crystal  space group  system  experiment  theory  remark  result
1T-PdSe2  P-3m1  (11-20) surface, 9.4 Å film  -  PET-OMat-S (machine-learned potential)  -  E$_{surf}$ 0.6 J/m²
TaW  P-1  Mo substituting for Ta (site 3 of 4), 1 in 16  -  MACE-MPA-0 (machine-learned potential)  -  energy of substitution -0.4 eV
Nb$_{4}$V$_{2}$CN$_{5}$  P3m1, no. 156  As$_{\mathrm{N}}$ defect (site 4 of 5), 1 in every 20 substituted  -  DFT (PBEsol)  -  mean density of states in a window of roughly ±0.4 eV centred on E$_{F}$ 0.394 states/eV per atom
SrCaAu$_{2}$In$_{2}$  C2/m, no. 12  -  -  r2SCAN meta-GGA  -  cell volume per atom 26 Å³/atom
VGa2O4  Imma  neutral O vacancy (next to 2 Ga and 2 V), 28-atom cell  -  DFT (PBEsol)  -  mean density of states in a window of roughly ±0.4 eV centred on E$_{F}$ 0.294 states/eV per atom; total spin moment per cell 0.000 Bohr magnetons; largest on-site spin moment 1.866 Bohr magnetons
Sr$_{2}$PtNSb  P4/mmm, no. 123  -  -  r²SCAN-L  -  mean density of states in a window of roughly ±0.4 eV centred on E$_{F}$ 0.291 states/eV per atom
Mo2CrRuN4  P-3m1  Cl substituting for N (next to 3 Mo and 3 Ru), 1 in 16  -  HSE06 hybrid DFT  -  mean density of states in a window of roughly ±0.4 eV centred on E$_{F}$ 0.266 states/eV per atom; near-E$_{F}$ spin polarization -12.90 %; total spin moment per cell 5.604 Bohr magnetons; largest on-site spin moment 2.716 Bohr magnetons
Sc$_{5}$Te$_{2}$  Cmcm, no. 63  -  -  r2SCAN meta-GGA  -  unit-cell parameter a 4.204 Å; b-axis length 36.68 Å; c 4.181 Å
PdAuSb$_{2}$  -  (10$\bar{1}$0)-oriented film, t ≈ 15 Å, outermost Sb atoms replaced with As  -  optB86b-vdW  -  mean density of states in a window of roughly ±0.2 eV centred on E$_{F}$ 0.466 states/eV per atom
Pb$_{2}$CdS$_{3}$(100) slab  Imm2, no. 44  t$_{film}$ = 4.2 Å  -  DFT-LDA  -  IP 5.2 eV
potassium calcium bromide(10$\bar{1}$1) slab  R$\bar{3}$, no. 148  t$_{film}$ = 12.5 Å  -  HSE06 hybrid DFT  -  calculated direct gap E$_{g}$,dir 5.250 eV
Fe$_{5}$B$_{2}$Ge  I4/mcm, no. 140  -  -  r2SCAN meta-GGA  -  magnetization M 1.4 μB per atom
Mo$_{2}$WPt$_{6}$CuNi$_{2}$  Cmmm, no. 65  -  -  MACE-MPA-0 (machine-learned potential)  -  S-wave velocity of the polycrystalline material 2.379 km s⁻¹; elastic-constant Debye temperature T$_{D}$ 324.6 K
WH  P-3m1  Mo substituting for W, 1 in 18  -  r2SCAN meta-GGA  -  unit-cell parameter a 2.927 Å; c 4.730 Å; mean dopant-site bond length (CN = 6) 2.053 Å; per-atom volume change ΔV/V$_{0}$ -0.049 %
Sc$_{3}$Cu$_{2}$  P4/mmm, no. 123  -  -  PET-OMat-S (machine-learned potential)  -  cell volume per atom 19 Å³/atom
CaFeO$_{2}$Cl(100) slab  C2/m, no. 12  t$_{film}$ = 9.4 Å  -  r2SCAN meta-GGA  not the ground state  IP 5.4 eV
Y$_{2}$Pt$_{2}$Sn(100) slab  P4/mbm, no. 127  t$_{film}$ = 11.4 Å  -  r2SCAN meta-GGA  -  average nearest-neighbor distance 2.863 Å; z$_{max}$ − z$_{min}$ of the slab's atomic positions 9.866 Å; shortest nearest-neighbor distance 2.811 Å
calcium pyrotantalate  C2/m, no. 12  Nb$_{\mathrm{Ta}}$ defect, 1 in every 6 substituted  -  SG4  -  energy of substitution 0.3 eV
FeCuPd8Pt  Cm  -  -  MACE-MPA-0 (machine-learned potential)  -  modulus of rigidity (Hill average) 59.96 GPa; E$_{Hill}$ 160.7 GPa; maximum phonon frequency at Γ (simulation cell) 202.3 cm^-1; excess enthalpy over a mechanical mixture of C2/m Fe$_{2}$Pd$_{8}$Pt and C2/m Cu$_{2}$Pd$_{8}$Pt -7.719 meV/atom; polycrystalline Poisson's ratio ν (Hill average) 0.340; polycrystalline longitudinal sound velocity 4.573 km s⁻¹
Pt$_{3}$Ge$_{2}$  Cmcm, no. 63  Sn$_{\mathrm{Ge}}$ defect (7-fold site), 1 in every 12 substituted  -  MACE-MPA-0 (machine-learned potential)  -  energy of substitution 0.2 eV
La$_{2}$CoGe$_{2}$  C2/m, no. 12  neutral v$_{\mathrm{La}}$ defect (8-fold site), 30-site supercell  -  r2SCAN meta-GGA  -  mean outward displacement of first-shell atoms from the defect site 0.025 Å; max. displacement of host atoms 0.295 Å
Ti$_{3}$Pd$_{3}$Ge$_{2}$Si  -  (10$\bar{1}$0)-oriented film, approximately 11 Å thick, indexed in the ordered unit cell, with Ta on the outermost Ge sites  -  DFT (PBEsol)  -  mean density of states in a window of roughly ±0.2 eV centred on E$_{F}$ 1.056 states/eV per atom
BaCuGa$_{2}$(001) slab  Cmcm, no. 63  t$_{film}$ = 3.5 Å  -  HSE06 hybrid DFT  -  calculated bandgap 0.0 eV
CaSc$_{2}$Pd$_{2}$(100) slab  P4/mbm, no. 127  t$_{film}$ = 11.7 Å  -  r²SCAN+SOC  -  E$_{vac}$ − E$_{F}$ 3.6 eV
c-boron monophosphide  -  -  a = 4.54 Å (zincblende, 298 K), density 2.9693 g/cm³ (zincblende)  r2SCAN meta-GGA  -  unit-cell parameter a 4.532 Å; crystal density 2.982 g cm⁻³; average nearest-neighbor distance 1.962 Å; shortest nearest-neighbor distance 1.962 Å
RbTlI$_{2}$(11$\bar{2}$0) slab  R3m, no. 160  t$_{film}$ = 14.7 Å  -  TASK  -  calculated direct gap E$_{g}$,dir 4.854 eV
MgSnO$_{2}$  Pmm2, no. 25  Ge$_{\mathrm{Sn}}$ defect (site 1 of 2), 1 in every 6 substituted  -  vdW-DF3-opt1  -  calculated largest energy gap near the Fermi level 1.381 eV; calculated HOMO-LUMO gap 1.381 eV
Na2TlPO4  I-42m  S substituting for O, 1 in 16  -  HSE06 hybrid DFT  doubtful: it includes the strain energy of another functional's geometry  energy of substitution 2.7 eV
Sr$_{4}$Ta$_{2}$PN$_{5}$  P1, no. 1  intermediate pair  -  DFT (PBEsol)  -  defect pairing energy (negative when pairing is favourable) -0.465 eV
K$_{2}$NaNbO$_{4}$  I$\bar{4}$, no. 82  -  -  HSE06 hybrid DFT  -  electron band mass 0.63 m0
Mg7AuC12  Cm  far pair  -  HSE06 hybrid DFT  -  calculated largest energy gap near the Fermi level 1.285 eV; calculated HOMO-LUMO gap 1.285 eV
magnesium boronitride  P6$_{3}$/mmc, no. 194  Ge$_{\mathrm{N}}$ defect (4-fold site), 1 in every 18 substituted  -  M08-HX  -  total spin moment per cell 1 Bohr magnetons; largest on-site spin moment 0.436 Bohr magnetons